With DFT (r2SCAN), we obtain for clean Si-terminated WSi$_2$(101) surface (C11b) (as-cut spacing of 0.99 Å from the top layer to the (W) layer below, primitive surface cell) (remark: not checked against measurements) a fraction of electrons reflected into another band of 0.04. With DFT (r2SCAN), we obtain for RhAl (CsCl-type) (111) plane, Al-terminated, no roughness or adsorbates ((1×1) slab) (remark: not checked against measurements) a fraction of electrons reflected into another band of 0.03. With DFT (r2SCAN), we obtain for fcc Cu(111) with a p(1×1) O overlayer at 1 ML coverage ((1×1) slab) (remark: not checked against measurements; the layer's order was imposed; the layer has no moiré or disorder to scatter from) a fraction of electrons reflected into another band of 0.00. With DFT (r2SCAN), we obtain for IrSi (MnP-type) (101) plane, Si-terminated, no roughness or adsorbates (cut with its top layer 0.52 Å above the next (Si) layer, termination variant 1, primitive surface cell) (remark: not checked against measurements) a fraction of electrons reflected into another band of 0.19.